DFT results

tetragonal BaV<sub>2</sub>PbO<sub>6</sub> [P4/mmm]; SevenNet-l3i5 (machine-learned potential) (remark: without LO-TO splitting); highest Γ-point phonon frequency: 447 1/cm
monoclinic Pd<sub>2</sub>Ni<sub>2</sub>In<sub>2</sub>BiSb [Pm]; PET-OMat-S (machine-learned potential) (remark: without LO-TO splitting); highest Γ-point phonon frequency: 220 1/cm
rhombohedral LiF<sub>2</sub>H [R-3m]; DFT-PBEsol (remark: without LO-TO splitting); highest Γ-point phonon frequency: 1774 1/cm
orthorhombic BeMg<sub>3</sub>Se<sub>2</sub>Te<sub>2</sub> [Pmm2]; SevenNet-l3i5 (machine-learned potential) (remark: without LO-TO splitting); highest Γ-point phonon frequency: 399 1/cm